Calculated properties

MgSnO2 (P21/m), (010) surface, 5.3 Å film | HSE06+D3(BJ) | E_vac − E_VBM 5.04 eV
TiHfCN (#160), boron on the carbon site (B_C), sublattice concentration 1/7 | PBEsol | lattice parameter a 3.131 Å | c-axis lattice parameter 15.30 Å | average distance from the dopant site to its 6 nearest neighbors 2.236 Å | relative variation of the volume per atom 0.793 %
Zr2OsCu (#123), neutral zirconium antisite on the copper site (Zr_Cu), relative to the pure elements, supercell of 32 atoms | PBE | E_form 1.47 eV
HfWC (11-20) surface (#156), film 6.2 angstroms in thickness | PW91 | electronic density of states near the Fermi level (within about 0.2 eV) 0.593 states/eV per atom